DFT results

Crystal; Symmetry; Case; Method; Result
K2LiAlF6; P4/mmm, no. 123; -; DD-r²SCANH; smallest vertical gap relative to the band gap E_g, both from DD-r2SCANH 0.06 eV
Pr3Pt3Bi4; I-43d; compare: mixture; LDA against the same mixture; energy above the competing phase assemblage in the local-density approximation 33 meV/atom
KAg3TiS4; P-43m; -; DD-r²SCANH with spin-orbit coupling; smallest vertical gap relative to the band gap E_g, both from DD-r2SCANH 0.56 eV
LiNiS2; I-42d, no. 122; -; r2SCAN; net magnetic moment μ 0.00 μB per atom
NdZn; Pm-3m; -; r2SCAN; Nd d-state contribution to DOS(E_F) 1.71 per eV per Nd atom
SrMnI4; I4_1/a, no. 88; -; r²SCAN+U+rVV10; enthalpy of formation -1.35 eV per atom
ZrCoNiAl; F-43m; -; r2SCAN; net magnetic moment μ 0.50 μB per atom
ZrTi2N3I3; Pmmn, no. 59; -; r²SCAN+rVV10; "density 5.11 g/cm3; E_coh 5.30 eV per atom"